The reaction O-H* + Mn(EtCp)2 → O-Mn(EtCp)* + EtCpH (first ligand exchange) on α-cristobalite SiO<sub>2</sub>(101) with 4.9 single Si-OH groups per nm² (1.63 nm² supercell) was studied in r2SCAN+rVV10, where its H-C distance at the transition state (a bond that the reaction forms) equals 1.40 Å, its Mn-O distance at the transition state (a bond that the reaction forms) equals 2.12 Å, its O-H distance at the transition state (a bond that the reaction breaks) equals 1.26 Å, its Mn-C distance at the transition state (a bond that the reaction breaks, shortest of 5) equals 2.31 Å, its Mn-C distance at the transition state (a bond that the reaction breaks, longest of 5) equals 2.95 Å and its lower bound on the transition state's imaginary frequency equals 1113 cm-1. The reaction N-H* + SiMe2(NMe2)2 → N-SiMe(NMe2)2* + CH4 (first ligand exchange) on beta-Si<sub>3</sub>N<sub>4</sub> (0001) surface, 6.0 NH<sub>2</sub>/nm² + 6.0 NH/nm² (1.50 nm² supercell) was studied in r2SCAN+rVV10, where its H-C distance at the transition state (a bond that the reaction forms) equals 1.65 Å, its Si-N distance at the transition state (a bond that the reaction forms) equals 1.90 Å, its N-H distance at the transition state (a bond that the reaction breaks) equals 1.11 Å, its Si-C distance at the transition state (a bond that the reaction breaks) equals 2.58 Å and its lower bound on the transition state's imaginary frequency equals 575 cm-1.